First-principles data

- AgCo3CrSe5 in Pm: r²SCAN max. atomic moment 2.92 μ_B, saturation magnetisation μ_0M_s 0.00 T, energy gain of the FM state over the most stable alternative spin configuration -112 meV per magnetic atom
- FeNa$_{4}$O$_{3}$ in Pmmn: r²SCAN max. atomic moment 3.14 μ_B, saturation magnetisation μ_0M_s 0.00 T, energy gain of the FM state over the most stable alternative spin configuration -24.4 meV per magnetic atom